Calculated properties

nickel monosilicide (space group Pnma), Pt_Ni + H_i defect complex, MnP-type, 96 sites, 3.73 Å separation, no host atom shared as a neighbour, H surrounded by 3 Ni and 2 Si by r2SCAN => shortest H-Ni distance 1.67 Å